Formula  Space group  Method  Remark  Result
LaIr2Al2  No. 139  MACE-MPA-0 (machine-learned potential)  without LO-TO splitting  highest phonon wavenumber at q = 0 (without LO–TO splitting) 344 cm⁻¹
Cs5CuSb2  No. 166  DFT-PBEsol  -  m_e* 0.20 m₀